Computed values

r²SCAN gives the (0001) surface of NaTiAl2B4 in P63/mmc a WF of 2.94 eV.
revTPSS gives CrIr in P-6m2, no. 187 a formation energy per atom of -0.11 eV atom⁻¹.
r²SCAN predicts that the (10-13) surface of Mn2Os3Si in P-62m, no. 189 has a specific surface energy of 2.35 J/m^2.
r²SCAN gives the (112) surface of MgMo3B8 in C2/m, no. 12 a WF of 4.38 eV.
r²SCAN predicts that Li2WO4 in I-4, no. 82 has a net spin moment of 0.00 μ_B/atom.
r²SCAN predicts that the (210) surface of TaNbSi in Pnma, no. 62 (remark: on (210), next to Nb and Ta) has a r2SCAN dissociative adsorption energy of CH4 (adjacent fragments) of -1.41 eV.
GGA-PBEsol gives Ta3AlSi5 in C2, no. 5 a D_calc of 8.98 g/cm^3, an energy relative to the most stable decomposition products of 8 meV per atom and an electronic density of states at the Fermi level N(E_F) of 0.20 per eV per atom.
r²SCAN predicts that Mn5FeCr6N12 in Cmmm has a shear elastic modulus of 166 GPa and an E of 408 GPa.